First-principles data

Within r2SCAN+rVV10, single N2 molecule + free-standing graphene with a 6-atom, single-hexagon pore (remark: r2SCAN+rVV10 missed its lab check on the few such cases measured; a lower path may be missing; the gas bonds to the opening on its way, and may stay there; the molecule can also react with the sheet) is found to have a saddle-point energy for passage through the sheet, referenced to the gas phase of 0.38 eV and an activation barrier Ea for the physisorbed species to penetrate the sheet of 0.50 eV. Within HSE06-D3(BJ) on r2SCAN+rVV10 geometries, one Cl2 molecule on free-standing monolayer 1H-MoS2 with a vacancy of one Mo and all its six S neighbours (remark: r2SCAN+rVV10 missed its lab check on the few such cases measured; the empty opening is metastable; one such state, which may not be the lowest) is found to have a dissociative chemisorption energy with respect to the gas-phase reference of -7.10 eV. one H2 molecule on free-standing pristine monolayer 1H-WS2 was studied in r2SCAN+rVV10 (remark: r2SCAN+rVV10 missed its lab check on the few such cases measured; bonds of the sheet break open; one such state, which may not be the lowest), where its dissociative chemisorption energy with respect to the gas-phase reference equals 2.95 eV. one Ne atom on free-standing graphene with one N_4V_2 centre (a divacancy whose 4 rim atoms are N) was studied in r2SCAN+rVV10 (remark: r2SCAN+rVV10 missed its lab check on the few such cases measured), where its saddle-point energy for passage through the sheet, referenced to the gas phase equals 3.10 eV, its physisorption energy E_phys (negative if exothermic) equals -0.075 eV and its activation barrier Ea for the physisorbed species to penetrate the sheet equals 3.17 eV.